Simulation summary

r2SCAN+U run on Cs2RbMo3F12 in R-3m finished: mean Bader charge on cesium atoms = 0.95 e, mean Bader charge on rubidium atoms = 0.92 e, mean Bader charge on molybdenum atoms = 2.18 e, mean Bader charge on fluorine atoms = -0.78 e
r2SCAN+rVV10 run on AlGeI in Cmcm finished: number of electrons in occupied 3p states per Al atom = 1.7, number of electrons in occupied 4s states per Ge atom = 1.3, band center ε_4s − E_VBM of occupied Ge states = -8.99 eV, number of electrons in occupied 4p states per Ge atom = 2.9, band center ε_4p − E_VBM of occupied Ge states = -3.02 eV, number of electrons in occupied 5p states per I atom = 5.2
DFT-r2SCAN run on cubic TiCuAuZn in F-43m, #216 finished: ε2^inter(0.5 eV) = 2.4, ε2^inter(0.75 eV) = 44, ε2^inter(1 eV) = 48, ε2^inter(1.25 eV) = 34, ε2^inter(1.5 eV) = 19, ε2^inter(2 eV) = 14
DFT-r2SCAN run on tetragonal Ti9Zn2Al in P4/mmm, #123 finished: average Bader volume per Ti atom = 14.4 Å³, average Bader volume per Zn atom = 21.6 Å³, average Bader volume per Al atom = 22.2 Å³
r2SCAN+rVV10 shifted to the HSE06 gap run on Rb3CeY2S6 in C2/m finished: n(589 nm, E ⊥ ab) = 1.98, refractive index along the b axis at 589 nm = 2.07, refractive index for 589 nm light polarised parallel to the a-axis = 2.07
r2SCAN+rVV10 run on Rb2CuCl4 in Cmce finished: B/G = 2.34, longitudinal acoustic velocity = 3.21 km/s, transverse sound velocity = 1.68 km/s, average sound velocity = 1.88 km/s, Debye temperature = 185 K, minimum lattice contribution to the thermal conductivity = 0.40 W m-1 K-1
r2SCAN+rVV10 shifted to the HSE06 gap run on monoclinic K3Ac2InS6 in C2/m, #12 finished: photon energy at which the direct absorption coefficient reaches 1 μm⁻¹ = 3.00 eV, calculated blueshift of the absorption onset from the bandgap = 0.02 eV, photon energy at which the direct absorption coefficient reaches 10 μm⁻¹ = 3.24 eV, linear absorption coefficient (direct transitions, 589 nm) = 0.00 per μm, ideal PCE at 0.5 μm absorber thickness (direct transitions only) = 4.5 %
r2SCAN+rVV10 run on triclinic CsGaCl3 in P-1, #2 finished: hole mass mh at 14 degrees from [01−1] = 1.0 m_e, hole effective mass at 14 degrees from the direction perpendicular to the bc plane = 6.3 m_e, hole mass mh at 16 degrees from [011] = 9.0 m_e